Compound  Space group  Case  Method  Remark  Result
GaAs(110), with one OH on each top Ga and one H on each top As  -  recoil ejection of OH from the surface, kick along the outward normal to the group OH as a whole, which has 1 O-Ga bond to the surface and whose O lies 0.49 Å below the highest atom, 1.35 nm² cell at 0 K, one trajectory after a recoil of 4.743 eV  r2SCAN molecular dynamics  -  magnetic moment within the OH's atomic spheres (at 7.62 fs) 0.00 μB; magnetic moment within the OH's atomic spheres (at 16.37 fs) 0.00 μB; magnetic moment within the OH's atomic spheres (at 26.87 fs) 0.00 μB; magnetic moment within the OH's atomic spheres (at 41.87 fs) 0.55 μB; magnetic moment within the OH's atomic spheres (at 59.87 fs) 0.62 μB; magnetic moment within the OH's atomic spheres (at 80.87 fs) 0.67 μB
monoclinic ZrO2  -  Ti_Zr, net spin 1 μB at charge -1 and 2 μB at charge -2  DD-r2SCAN  the host also self-traps holes; such values missed their lab check  vertical emission energy if radiative (hole capture at charge -2) 4.53 eV
reaction Rh(C2H4)2(acac)* → Rh(C2H4)2* + acac* on Rh(211) precovered with 5.6 Al per nm²  -  1.78 nm² cell, acac: acetylacetonate  rev-vdW-DF2  this method missed its lab check on clean surfaces' barriers; it may split as it lands  activation barrier from the adsorbed reactant 0.11 eV
complex between the products AlClF2 and HCl of the gas-phase AlCl2F + HF protolysis  -  singlet  PW6B95-D3(BJ)//ωB97X-D3(BJ)  not checked against measurements  enthalpy at 298 K relative to the separated reactants -68.3 kJ/mol
V_O+2F near the interface of a-HfO2 on a-SiO2 (model 2)  -  1.0 Å into the amorphous HfO2 from interface 1  HISS  one site in one model; shallow levels aren't counted  stable charge across the gap of amorphous HfO2 0.00 e
ordered Ga0.875Al0.125As  F-43m, cubic  O_i, an ordered alloy  r²SCAN  -  Bader charge of the O atom (defect charge 0) -1.45 e; Bader charge of the O atom (defect charge -2) -1.48 e
Pb2ZrTiO6  R3m, rhombohedral  Rh_Zr  r2SCAN with HSE06 band edges  such peaks were too low in GaN  emission peak if radiative (hole capture at charge -5) 2.02 eV
clean (110)-oriented GaSb surface  -  reaction GaCl3(g) → GaCl2* + Cl* (dissociative adsorption; GaCl2 goes to the Sb atom and Cl to the Ga atom) at two bonded surface atoms (bare Ga and bare Sb), 1.58 nm² cell  RPBE//r2SCAN+rVV10  r2SCAN+rVV10 missed its lab check on barriers  activation barrier (from the adsorbed state) 0.63 eV; transition-state energy (relative to the separated reactants) -0.31 eV; reverse barrier 0.21 eV
V_O defect in amorphous In-Ga-Zn oxide, In/Ga/Zn = 5/1/6  -  25 sampled sites that can trap electrons, Fermi level at the conduction band minimum  HSE06 (relaxed in HSE06)  a learned potential made the glass; not checked against measurements  share of sites whose stable charge is +2 68 %; share of sites whose stable charge is 0 32 %
a (110) superlattice of rock-salt MgO and ZnO  -  2 and 2 cation planes in turn, stress-free, space group Pmmn, pseudocubic axes a ≤ b  r2SCAN+rVV10  not checked against measurements  lattice constant a 4.226 Å; lattice constant b 4.226 Å; lattice constant c 4.220 Å; volume per formula unit 18.84 Å³; largest deviation of a cell angle from 90° 0.2 degrees
rutile GeO2  P4_2/mnm, tetragonal  Mn_i  DD-RSH-CAM  a lower state may be missing; a further charge may be stable; this method missed its lab check  highest stable charge 5 e; lowest stable charge 0.00 e
amorphous In-Ga-Zn oxide (In:Ga:Zn = 1:4:1)  -  Ga atom (neighbours O at 1.82, 1.85, 1.87 and 1.90 Å; nearest metal Zn at 2.98 Å), defect-free, quenched sample 5  LAK ΔSCF on r2SCAN geometries  not checked against measurements; a learned potential made the glass  core-level Ga 2p binding-energy shift (relative to its element's mean in the defect-free film) -0.06 eV
a Ge dangling bond (backed by three Ge) near the interface of Al2O3 on Ge(001)  -  0.7 Å into the Ge from interface 1, the upper (001) face of Ge against Al2O3, total charge 0, reaction: Ge-H + H2O → Ge-OH + H2  HSE  one path at one site in one model; an end point may not be fully relaxed; more than one step, with one saddle converged; the path dips below its start; not checked against measurements  forward barrier 1.20 eV
CO2 adsorbed on Ru/Si-terminated CsCl-type RuSi(110) precovered with 6.2 CO per nm²  -  0.97 nm² cell  rev-vdW-DF2  this method missed its lab check on clean surfaces  adsorption energy (negative if bound) -0.21 eV; change in adsorption energy from the clean surface (positive if weaker) -0.04 eV
Si3H8* → SiH3SiHSiH3* + H* on a NiSi(111) slab (Ni/Si-terminated) with a preadsorbed Cp coverage of 1.9 nm⁻²  -  1.54 nm² cell  harmonic transition-state theory on rev-vdW-DF2  this method missed its lab check on clean surfaces' barriers; the saddle has no imaginary mode on a rigid slab; getting through the layer probably has a higher barrier  log10 of the forward rate constant in s⁻¹ (200 °C) 11.7; log10 of the forward rate constant in s⁻¹ (300 °C) 11.6; log10 of the forward rate constant in s⁻¹ (400 °C) 11.6; log10 of the backward rate constant in s⁻¹ (300 °C, per site at unit coverages) 0.1; log10 of the reaction probability per collision from the gas (300 °C, if the layer doesn't block it) -0.4
reaction AlH3(N(CH3)3)* → AlH2(N(CH3)3)* + H* on Al-terminated RuAl(100) precovered with 1.9 dmbd per nm²  -  1.61 nm² cell, dmbd: 2,3-dimethylbutadiene  optB88-vdW//rev-vdW-DF2  the same calculation in rev-vdW-DF2 missed its lab check on clean surfaces' barriers; the clean surface's cell may differ in width  energy of the transition state less that on the clean surface, both relative to the gas 0.21 eV
ZrSi2  Cmcm, orthorhombic  Sc solute, rich limits set by the pure elements or spontaneous vacancies, ignoring other compounds  RPBE on r2SCAN geometries  the same calculation in r2SCAN missed its lab check  equilibrium activation energy of diffusion by Zr vacancies, from its most stable site (Zr-rich) 7.93 eV; equilibrium activation energy of diffusion by Zr vacancies, from its most stable site (Si-rich) 6.27 eV
Ta2Si  I4/mcm  free-standing 1.6 nm thick (110) film, 15 atomic layers, both faces Ta-terminated and cut 0.75 Å above the next Si layer, 300 K, current along [1-1-1]  RPBE on rescaled r2SCAN geometries  not checked against measurements  ballistic conductance per width (Fermi level shifted by -0.2 eV) 10.5 G₀/nm; ballistic conductance per width (Fermi level shifted by -0.1 eV) 11.5 G₀/nm; ballistic conductance per width (Fermi level shifted by +0.1 eV) 8.71 G₀/nm; ballistic conductance per width (Fermi level shifted by +0.2 eV) 8.56 G₀/nm
COOH adsorbed on the (0001) surface of ruthenium precovered with 1.3 cod per nm²  -  1.59 nm² cell, cod: 1,5-cyclooctadiene  rev-vdW-DF2  -  net Bader charge on the adsorbate -0.48 e; work function change on adsorption 0.10 eV; highest harmonic wavenumber of the adsorbate 3514 cm-1
a-Al3O3N  -  reaction Al-N + H2 → Al-H + H-N of one molecule with one Al-N bond, at one 1.89 Å bond picked as typical, with the attacked Al bonded to 1 O and 3 N, and the leaving N to 4 Al at angles of 82°, 88° and 114° to the bond, at the transition state  r2SCAN+rVV10  a learned potential made the glass; other bonds change too; the attacked bond doesn't fully break  distance from the attacked Al to the leaving N 1.94 Å; distance from the attacked Al to the molecule's attacking H 2.31 Å; distance from the molecule's attacking H to the transferred H 1.10 Å; distance from the leaving N to the transferred H 1.15 Å
hexagonal La2O3 with a bare (0001) surface  -  O atom (bonded to H and C, and to La of the surface; donating an H bond to O) of intact adsorbed iPrOH, coverage 0.83 per nm²  HSE06 ΔSCF on r2SCAN+rVV10 geometries  not checked against measurements; a little less sure, as it converged slowly  core-level O 1s binding-energy shift (relative to O bonded to H and C in gaseous iPrOH) -1.78 eV
polar orthorhombic HfO2  Pca2_1, orthorhombic  V_O–F_O, charge 0, spin 1/2, on the O site with 3 Hf at a mean 2.10 Å and the O site with 4 Hf at a mean 2.18 Å, about C1 symmetry, nucleus: O with 3 Hf at 2.03 to 2.12 Å, 4.37 Å from the atom with the most spin  r2SCAN on HSE06 geometries  the electron may be partly the host's own  quadrupole coupling eQVzz/h of ¹⁷O 1.35 MHz; net spin on the atom (in its Voronoi cell) 0.029 electrons
4H-SiC  -  O_C–N_C, on the hexagonal site of C and the quasi-cubic site of C, net spin 0 μB at charge +1 and 1 μB at charge 0, in a metastable form at charge +1  DD-r2SCAN  one charge is never the lowest (negative U)  transition level above valence band (+1/0) 3.00 eV; transition level below conduction band (+1/0) 0.50 eV
non-crystalline In–Ga–Zn oxide with [In]:[Ga]:[Zn] = 1:1:2  -  O atom (bonded to 1 In, 1 Ga and 2 Zn; 2.99 Å from the defect) at interstitial H (charge +1; as a hydroxyl; nearest metals Zn at 2.4 Å, Zn at 2.4 Å, Zn at 2.5 Å, In at 2.7 Å and Zn at 2.8 Å)  LAK on r2SCAN geometries  such values missed their lab check; a learned potential made the glass; includes a lasting rearrangement of the glass; the sign means little, as η is near 1  quadrupole coupling C_Q of ¹⁷O 1.37 MHz
bare Pt(111) slab  -  reacted N2O (split into N2 (on Pt) and O (on Pt)), coverage 0.94 per nm²  r2SCAN on r2SCAN+rVV10 geometries  other products may be lower  work function with the adsorbate 5.65 eV
8-formula-unit SrZrO3 perovskite supercell with 1 C substituted for Zr  -  stress-free, space group P1, pseudocubic axes a ≤ b ≤ c  GGA-PBEsol  not checked against measurements  lattice constant a 4.080 Å; lattice constant b 4.081 Å; lattice constant c 4.099 Å; volume per formula unit 68.22 Å³; mean bond angle at the anions that join octahedra 153.3 degrees; largest deviation of a cell angle from 90° 1.2 degrees
reaction H2* + I* → HI* + H* on Al-terminated θ-CuAl2(001) precovered with 6.8 I per nm²  -  1.46 nm² cell  harmonic transition-state theory on RPBE//rev-vdW-DF2  the surface itself rearranges; the path may rise further; only an estimate, as no saddle converged  log10 of the forward rate constant in s⁻¹ (200 °C, per site at unit coverages) 5.1; log10 of the forward rate constant in s⁻¹ (300 °C, per site at unit coverages) 5.9; log10 of the forward rate constant in s⁻¹ (400 °C, per site at unit coverages) 6.5; log10 of the backward rate constant in s⁻¹ (300 °C, per site at unit coverages) 5.1
ZrB2  P6/mmm, hexagonal  Bi_Zr  PBEsol on r2SCAN geometries  not checked against measurements; may not be converged with the cell's size  solution energy (against bulk Bi and bulk Zr) 8.11 eV
hydroxyl-covered (0001) face of alpha-Al2O3 bearing 15.3 bridged OH groups per square nanometre  -  Mo atom (in a molecule with no bond to the surface; bonded to 4 N) of intact adsorbed Mo(NtBu)2(NMe2)2, coverage 0.73 per nm²  PBEsol ΔSCF on r2SCAN+rVV10 geometries  not checked against measurements; less sure for a transition metal in a compound  core-level Mo 3d5/2 binding-energy shift (relative to Mo bonded to 4 N in gaseous Mo(NtBu)2(NMe2)2) -0.63 eV
reaction 1/2 [ScCl3]2(g) + 5/2 SiH2I2(g) → ScSi(s) + 3/2 SiCl2(g) + 5/2 H2(g) + 5 I(g)  -  -  ωB97M-V with measured sublimation enthalpies and rev-vdW-DF2's formation energy of the solid  this method missed its lab check  reaction enthalpy at 298 K 11.39 eV
ordered Hf0.5Zr0.5O2  Pc, monoclinic  Sr_Hf–La_Zr, polar orthorhombic phase, Hf and Zr in alternate (001) planes, charge 0, spin 1/2, about C1 symmetry, nucleus: O with 2 Zr at 2.14 to 2.20 Å, 1 Hf at 2.23 Å and 1 O at 2.26 Å, with the most spin  r2SCAN on HSE06 geometries  the defect's images may have set the spin's place; in a test radical the isotropic part was over 25% off the all-electron value  isotropic ¹⁷O hyperfine coupling a -79.7 MHz; axial ¹⁷O hyperfine coupling b (A∥ = a + 2b) -78.3 MHz
zinc at the coincidence interface of rhodium (111) with silicon-terminated 3C-SiC(111)  -  one solute atom per 0.75 nm², matched at 4:3 surface cells, rotated by 30°, SiC strained by 0.7% and 0.7%  r²SCAN  not checked against measurements; an idealized interface, with no sites tried inside the SiC  segregation energy from a substitutional site in bulk Rh (negative if bound) (most stable site) -0.17 eV